Calculated properties

## Fe₄NiInGa (Cm, #8)
GGA-PBEsol results
average DOS within approximately ±0.4 eV of the Fermi level: 0.591 states/eV per atom
spin polarisation in the vicinity of the Fermi level: -6.09 %
largest atomic spin magnetic moment: 2.328 μ_B
mixing energy relative to Fe₄NiGa₂ and Fe₄NiIn₂ in the R3̄m structure: 18.00 meV/atom

## NiGaSn (F4̄3m, #216)
OFR2 results
average DOS within approximately ±0.4 eV of the Fermi level: 0.356 states/eV per atom

## YCuAl (P31m, #157)
r²SCAN results
average DOS within approximately ±0.4 eV of the Fermi level: 0.534 states/eV per atom

## Sc8P3S4O (R-3m), C substituting for P, 1 in 6
rev-vdW-DF2 results
average DOS within approximately ±0.4 eV of the Fermi level: 0.381 states/eV per atom

## Pd₃NiGe₄ (Pm, #6)
r²SCAN results
average DOS within approximately ±0.4 eV of the Fermi level: 0.298 states/eV per atom

## CmPt₂ (Fd3̄m, #227)
WC results
average DOS within approximately ±0.4 eV of the Fermi level: 0.612 states/eV per atom
spin polarisation in the vicinity of the Fermi level: -14.10 %
largest atomic spin magnetic moment: 6.657 μ_B

## Au₂AgIn₂Sn (P4̄m2, #115), neutral antisite tin on the silver sublattice, supercell size: 24 atoms
r2SCAN+SOC results
remark: doubtful
average DOS within approximately ±0.4 eV of the Fermi level: 0.311 states/eV per atom

## Pt2Ni3B2 (C2/m), neutral B vacancy, 35-atom cell
HSE results
average DOS within approximately ±0.4 eV of the Fermi level: 0.400 states/eV per atom